Computed values

According to r2SCAN, Cu$_{2}$LaSn$_{2}$Y [P3m1, #156] has a theoretical density of 7.07 g/cm3, a crystal binding energy relative to isolated atoms of 4.40 eV per atom and a DOS(E$_{F}$) of 0.158 per eV per atom.
According to r2SCAN, Co$_{2}$Fe [I4/mmm, #139] has a theoretical density of 8.55 g/cm3, a signed distance to the hull of all other phases (positive above) of 7 meV atom⁻¹, a crystal binding energy relative to isolated atoms of 4.85 eV per atom and a DOS(E$_{F}$) of 0.62 per eV per atom.
According to r2SCAN, BaO$_{4}$Zn$_{3}$ [Cmc2$_{1}$, #36] has a theoretical density of 6.12 g/cm3, a signed distance to the hull of all other phases (positive above) of 34 meV atom⁻¹ and a crystal binding energy relative to isolated atoms of 4.14 eV per atom.
At the r2SCAN+rVV10 level, RbS$_{2}$Tl [R$\bar{3}$m, #166] shows a theoretical density of 5.56 g/cm3, a signed distance to the hull of all other phases (positive above) of 77 meV atom⁻¹ and a crystal binding energy relative to isolated atoms of 3.06 eV per atom.
According to r2SCAN+rVV10, O$_{6}$P$_{2}$SZr [I$\bar{4}$2d, #122] has a theoretical density of 2.92 g/cm3, a signed distance to the hull of all other phases (positive above) of 148 meV atom⁻¹ and a crystal binding energy relative to isolated atoms of 5.75 eV per atom.
According to r2SCAN, KLuO$_{2}$ [R$\bar{3}$m, #166] has a theoretical density of 6.72 g/cm3, a signed distance to the hull of all other phases (positive above) of -166 meV atom⁻¹ and a crystal binding energy relative to isolated atoms of 5.73 eV per atom.
According to r2SCAN, AcMg2Cd4 [I4/mmm] has a theoretical density of 7.05 g/cm3, a signed distance to the hull of all other phases (positive above) of 11 meV atom⁻¹, a crystal binding energy relative to isolated atoms of 1.87 eV per atom and a DOS(E$_{F}$) of 0.38 per eV per atom.
At the r2SCAN+U level, CuSeO$_{3}$ (copper(II) selenite) [Pnma, #62] shows a theoretical density of 4.24 g/cm3 and a signed distance to the hull of all other phases (positive above) of 21 meV atom⁻¹.
According to vdW-DF3-opt2, GeLi$_{2}$Na$_{4}$S$_{2}$Sb [P4$_{2}$/mcm, #132] has a theoretical density of 2.90 g/cm3, a signed distance to the hull of all other phases (positive above) of 118 meV atom⁻¹ and a DOS(E$_{F}$) of 0.16 per eV per atom.
At the r2SCAN level, Be$_{7}$Cu$_{2}$SnTe$_{10}$ [P$\bar{4}$2$_{1}$m, #113] shows a theoretical density of 5.39 g/cm3, a signed distance to the hull of all other phases (positive above) of 29 meV atom⁻¹ and a crystal binding energy relative to isolated atoms of 3.37 eV per atom.
According to r2SCAN+rVV10, AsInSeSn [P3m1, #156] has a theoretical density of 5.43 g/cm3, a signed distance to the hull of all other phases (positive above) of 87 meV atom⁻¹ and a crystal binding energy relative to isolated atoms of 3.30 eV per atom.
At the r2SCAN level, ErPt2 [Fd-3m] shows a theoretical density of 16.87 g/cm3, a signed distance to the hull of all other phases (positive above) of 58 meV atom⁻¹ and a DOS(E$_{F}$) of 0.53 per eV per atom.
According to r2SCAN+rVV10, Br$_{2}$NiPtS$_{2}$ [P$\bar{3}$m1, #164] has a theoretical density of 6.33 g/cm3, a signed distance to the hull of all other phases (positive above) of 6 meV atom⁻¹ and a crystal binding energy relative to isolated atoms of 3.92 eV per atom.
According to r2SCAN, Li$_{2}$NiSi [F$\bar{4}$3m, #216] has a theoretical density of 3.67 g/cm3, a signed distance to the hull of all other phases (positive above) of 44 meV atom⁻¹, a crystal binding energy relative to isolated atoms of 3.46 eV per atom and a DOS(E$_{F}$) of 0.40 per eV per atom.
At the r2SCAN+rVV10 level, barite-type calcium sulphate shows a theoretical density of 3.27 g/cm3, a signed distance to the hull of all other phases (positive above) of 34 meV atom⁻¹ and a crystal binding energy relative to isolated atoms of 5.19 eV per atom. Experimentally, CaSO4 (Cmcm) has a density of 2.96 g/cm³ (anhydrous) and a cohesive energy of 2887.8 kJ/mol, or 4.9883 eV per atom (298.15 K, enthalpy of atomisation at 298 K).
At the r2SCAN+rVV10 level, O$_{9}$Te$_{3}$W [P$\bar{3}$, #147] shows a theoretical density of 6.30 g/cm3 and a crystal binding energy relative to isolated atoms of 4.60 eV per atom.
According to r2SCAN, T′-La$_{2}$O$_{4}$Pd has a theoretical density of 7.16 g/cm3, a signed distance to the hull of all other phases (positive above) of 41 meV atom⁻¹, a crystal binding energy relative to isolated atoms of 6.14 eV per atom and a DOS(E$_{F}$) of 0.39 per eV per atom. In the lab, it shows a density of 7.177 g/cm³ (powder, X-ray).
At the r2SCAN level, Al$_{4}$Pt [C2/m, #12] shows a theoretical density of 5.99 g/cm3, a crystal binding energy relative to isolated atoms of 4.52 eV per atom and a DOS(E$_{F}$) of 0.077 per eV per atom.
According to r2SCAN, β-pyrochlore CsO$_{6}$W$_{2}$ has a theoretical density of 7.18 g/cm3, a signed distance to the hull of all other phases (positive above) of 27 meV atom⁻¹, a crystal binding energy relative to isolated atoms of 6.07 eV per atom and a DOS(E$_{F}$) of 0.49 per eV per atom.
At the r2SCAN level, GaHoSc [Pnma, #62] shows a theoretical density of 6.58 g/cm3, a signed distance to the hull of all other phases (positive above) of -19 meV atom⁻¹ and a DOS(E$_{F}$) of 0.57 per eV per atom.
At the r2SCAN level, Cu$_{7}$H$_{6}$Ru [Fm$\bar{3}$m, #225] shows a theoretical density of 8.23 g/cm3, a signed distance to the hull of all other phases (positive above) of 150 meV atom⁻¹, a crystal binding energy relative to isolated atoms of 3.25 eV per atom and a DOS(E$_{F}$) of 0.19 per eV per atom.
At the r2SCAN level, AlNi$_{2}$Si [Fm$\bar{3}$m, #225] shows a theoretical density of 6.42 g/cm3, a signed distance to the hull of all other phases (positive above) of 46 meV atom⁻¹, a crystal binding energy relative to isolated atoms of 4.93 eV per atom and a DOS(E$_{F}$) of 0.28 per eV per atom.
At the vdW-DF-cx level, Br$_{2}$OTa [C2/m, #12] shows a theoretical density of 6.50 g/cm3 and a signed distance to the hull of all other phases (positive above) of -11 meV atom⁻¹.
At the r2SCAN level, Cs4PrDy2BiSeS7 [Cm] shows a theoretical density of 5.11 g/cm3 and a signed distance to the hull of all other phases (positive above) of 15 meV atom⁻¹.